Calculated properties

Compound	Symmetry	Case	Functional	Surface energy [J/m2]
ordered Mg0.2Hg0.8Se	I-4, no. 82	(210) surface	r2SCAN+rVV10	0.36